compound & space group & case & method & remark & result & measured \\
\hline
Ni3Ge4 & R-3m & - & r2SCAN meta-GGA & - & a 3.748 Å; c 24.73 Å; ρ 7.727 g/cm3; ⟨dNN⟩ 2.393 Å & - \\
ordered Mg₀.₂₅Hg₀.₅Zn₀.₂₅Te & P3m1 & - & r2SCAN meta-GGA & - & a 4.538 Å; c 14.94 Å; ρ 6.242 g/cm3; ⟨dNN⟩ 2.758 Å & - \\
Co3AsO8 & R-3m & at 20 GPa & r2SCAN meta-GGA & - & a 5.290 Å; c 13.37 Å; ρ 5.837 g/cm3; ⟨dNN⟩ 1.822 Å; min. O–1NN distance 1.819 Å; largest O–ligand distance in the first coordination shell 1.856 Å & - \\
Nb₇C₂N₅ & Immm & biaxially strained by -1% in the (010) plane & r2SCAN meta-GGA & - & a 3.092 Å; unit cell dimension b 4.420 Å; c 22.00 Å; ρ 8.221 g/cm3; ⟨dNN⟩ 2.184 Å; min. N–1NN distance 2.182 Å & - \\
Ca3PbSe4 & P4/mmm & - & HSE06 hybrid DFT & - & a 4.252 Å; c 12.03 Å; ρ 4.913 g/cm3; ⟨dNN⟩ 2.978 Å & - \\
Au₂CuPbTe₄ & I-42m & - & DFT (PBEsol) & - & a 6.256 Å; c 12.41 Å; ρ 8.036 g/cm3; ⟨dNN⟩ 2.619 Å & - \\
ZrNbGa & I4/mmm & - & r2SCAN meta-GGA & - & a 3.855 Å; c 15.23 Å; ρ 7.451 g/cm3; ⟨dNN⟩ 2.780 Å; min. Nb–1NN distance 2.726 Å; largest Nb–ligand distance in the first coordination shell 2.811 Å & - \\
ordered Ta₀.₂₅Nb₀.₇₅W₀.₅Mo₁.₅ & Immm & P = 9 GPa & r2SCAN meta-GGA & - & a 4.495 Å; unit cell dimension b 8.901 Å; c 9.504 Å; ρ 12.25 g/cm3; ⟨dNN⟩ 2.719 Å; min. Nb–1NN distance 2.716 Å & - \\
NbW₂AgAl₅ & C2 & biaxially strained by +0.5% in the (100) plane & r2SCAN meta-GGA & - & a 4.466 Å; unit cell dimension b 9.905 Å; c 6.901 Å; ρ 8.109 g/cm3; ⟨dNN⟩ 2.628 Å; min. Ag–1NN distance 2.473 Å & - \\
Mn3Pt2Fe3 & R-3m & at 3 GPa & DFT (PBEsol) & not the ground state & a 4.114 Å; c 20.36 Å; ρ 12.06 g/cm3; ⟨dNN⟩ 2.517 Å; min. Fe–1NN distance 2.517 Å; largest Fe–ligand distance in the first coordination shell 2.568 Å & - \\
Ir₂InB & Cmcm & +1% [010] uniaxial strain & r2SCAN meta-GGA & - & a 2.912 Å; unit cell dimension b 13.24 Å; c 5.762 Å; ρ 15.25 g/cm3; ⟨dNN⟩ 2.368 Å; min. In–1NN distance 2.883 Å & - \\
defect pyrochlore sodium tantalate & - & - & DFT (PBEsol) & - & a 10.41 Å; ρ 5.926 g/cm3; ⟨dNN⟩ 2.109 Å; shortest Ta nearest-neighbor distance 1.978 Å & NaTaO3 (Pnma): density 7.127 g/cm³ (single crystal) \\